Calculations on MnAu5 (Cmmm) with PET-OMat-S (machine-learned potential) yield a lowest q = 0 optical phonon frequency ν_opt (minus sign if imaginary) of 56.35 1/cm.

Calculations on MnFe₂PdNi₂ (P4mm) with DFT (PBEsol) yield a lowest q = 0 optical phonon frequency ν_opt (minus sign if imaginary) of 95.29 1/cm.

Calculations on AgTl₅ (P4/mmm) with PET-OMAD-S (machine-learned potential) yield a lowest q = 0 optical phonon frequency ν_opt (minus sign if imaginary) of 20.47 1/cm.

With PET-OMat-S (machine-learned potential), we obtain for Mn₂FeAs (F4̄3m) a lowest q = 0 optical phonon frequency ν_opt (minus sign if imaginary) of 206.5 1/cm.

With PET-OMat-S (machine-learned potential), we obtain for Cs₃OsO₄ (I4/mmm) a lowest q = 0 optical phonon frequency ν_opt (minus sign if imaginary) of 36.90 1/cm.

With MACE-MPA-0 (machine-learned potential), we obtain for MgZr₃P (Pm3̄m) a lowest q = 0 optical phonon frequency ν_opt (minus sign if imaginary) of 40.73 1/cm.

Calculations on Cd4ZnHgS6 (P1) with Stillinger-Weber (force field) yield a lowest q = 0 optical phonon frequency ν_opt (minus sign if imaginary) of 83.51 1/cm.

Measurements on unstrained InF3 (R-3c) find a refractive index of 1.453 (at 589 nm). With DFT (PBEsol), we obtain for InF₃ (R3̄c) (+1.5% biaxial strain parallel to (0001), zero out-of-plane strain) a lowest q = 0 optical phonon frequency ν_opt (minus sign if imaginary) of 100.1 1/cm, an average high-frequency dielectric constant of 2.310, a n_∞ (orientational average) of 1.520 and a linear birefringence (e-ray index minus o-ray index) of 0.015.

Calculations on V₈Ni (I4/mmm) with MACE-MPA-0 (machine-learned potential) yield a lowest q = 0 optical phonon frequency ν_opt (minus sign if imaginary) of 118.0 1/cm.

Calculations on PtCuPTe₂ (Cmc2₁) with MACE-MPA-0 (machine-learned potential) yield a lowest q = 0 optical phonon frequency ν_opt (minus sign if imaginary) of 50.19 1/cm.

With PET-OMat-S (machine-learned potential), we obtain for NbW2Re4 (I4mm) a lowest q = 0 optical phonon frequency ν_opt (minus sign if imaginary) of 65.30 1/cm.

Calculations on HfTi4N5 (I4/mmm) with DFT (PBEsol) yield a lowest q = 0 optical phonon frequency ν_opt (minus sign if imaginary) of 119.8 1/cm.

With PET-OMat-S (machine-learned potential), we obtain for Cu₃Co₄Ag (Cm) a lowest q = 0 optical phonon frequency ν_opt (minus sign if imaginary) of 76.72 1/cm.

With MACE-MPA-0 (machine-learned potential), we obtain for Ba₄Al₆O₁₂S (I4̄3m) a lowest q = 0 optical phonon frequency ν_opt (minus sign if imaginary) of 67.90 1/cm.

Calculations on LiSeAsS (Cm) with PET-OMat-S (machine-learned potential) yield a lowest q = 0 optical phonon frequency ν_opt (minus sign if imaginary) of -43.39 1/cm.

Calculations on KBiF₆ (R3̄) with N12 yield a lowest q = 0 optical phonon frequency ν_opt (minus sign if imaginary) of 66.85 1/cm, an average high-frequency dielectric constant of 2.167, a n_∞ (orientational average) of 1.472 and a linear birefringence (e-ray index minus o-ray index) of 0.020.

With MACE-MPA-0 (machine-learned potential), we obtain for RuZr2N (Immm) a lowest q = 0 optical phonon frequency ν_opt (minus sign if imaginary) of -67.02 1/cm.

Calculations on MnSiN₂ (P6₃/mmc) with HSE06 hybrid DFT (remark: not the ground state) yield a lowest q = 0 optical phonon frequency ν_opt (minus sign if imaginary) of 124.8 1/cm.

With DFT-LDA, we obtain for TiVSi (P4/nmm) a lowest q = 0 optical phonon frequency ν_opt (minus sign if imaginary) of 162.9 1/cm.

Calculations on HfReS2Se2 (P-3m1) with r2SCAN+rVV10 (remark: doubtful) yield a lowest q = 0 optical phonon frequency ν_opt (minus sign if imaginary) of 25.00 1/cm.

With PET-OMat-S (machine-learned potential), we obtain for Mo₈Sn (I4/mmm) a lowest q = 0 optical phonon frequency ν_opt (minus sign if imaginary) of -42.26 1/cm.

Calculations on Ni₇Au₂ (P3̄1m) with MACE-MPA-0 (machine-learned potential) yield a lowest q = 0 optical phonon frequency ν_opt (minus sign if imaginary) of 62.93 1/cm.

With r2SCAN meta-GGA, we obtain for Cd₂ZnSe₂Te (I4̄m2) a lowest q = 0 optical phonon frequency ν_opt (minus sign if imaginary) of 33.32 1/cm.

Calculations on Sr₅PbSe₆ (P3̄1m) with PET-MAD-S 1.6 (machine-learned potential) yield a lowest q = 0 optical phonon frequency ν_opt (minus sign if imaginary) of 43.80 1/cm.